First-principles data

## Li2MgCoN2 (R3m, no. 160)
DFT (PBEsol) results
remark: not the ground state
net spin moment: 0.35 μB per atom

## Fe3Pd2Pt4Ni3 (P2/m)
DFT (PBEsol) results
average DOS within approximately ±0.4 eV of the Fermi level: 0.966 states/eV per atom
electron spin polarization in an energy window around EF: -52.49 %
largest local magnetic moment (spin contribution): 3.194 μ_B